First-principles data

Task: estimate the r2SCAN ΔSCF result for a Zn atom (with a share of the trapped electrons; neighbours O at 1.89 and 1.94 Å; nearest metal Ga at 2.54 Å; 1.62 Å from the defect) at an O vacancy (charge 0; the missing O was bonded to 2 Ga and 1 Zn; nearest metals Zn at 1.6 Å, Ga at 1.8 Å, Ga at 1.8 Å, Zn at 3.2 Å and In at 3.4 Å) in a-InGaZnO4 (cooling rate 270 K/ps) (remark: not checked against measurements; a learned potential made the glass).
Answer: XPS chemical shift ΔEb of the Zn 2p level relative to its mean in the defect-free film 0.93 eV